- excess Ni atom in non-crystalline Si3N4, average of the lowest-energy sites of the cells: HSE06 on r2SCAN geometries (remark: not checked against measurements; a learned potential made the glass; the guest binds to a flaw of the glass in some cells) trap level Et − Ev (+2/+1) 1.24 eV, trap level Et − Ev (+1/0) 2.26 eV
- Cl adatom on freestanding monolayer 1T-HfS2: rev-vdW-DF2 (remark: one charge is never the lowest in HSE06 (negative U); such values missed their lab check) trap level Et − Ev (+1/0) 0.69 eV, trap depth Ec − Et (+1/0) 0.53 eV, (+1/0) charge transition level relative to the vacuum level -5.83 eV, trap level Et − Ev (0/−1) 0.05 eV, trap depth Ec − Et (0/−1) 1.17 eV, (0/-1) charge transition level relative to the vacuum level -6.47 eV
- bixbyite In2O3 (Ia-3), Ge on In's site, on the 8a site with 6 O neighbours at a mean 2.18 Å: DD-RSH-CAM + a hydrogenic model with r2SCAN's band mass (remark: the host's gap may be too wide; this method missed its lab check) trap level Et − Ev (+1/0) 3.65 eV, trap depth Ec − Et (+1/0) 0.03 eV
- 3C-SiC (F-43m), interstitial K: DD-RSH-CAM (remark: a lower state may be missing; this method missed its lab check) trap level Et − Ev (+1/0) 2.13 eV, trap depth Ec − Et (+1/0) 0.31 eV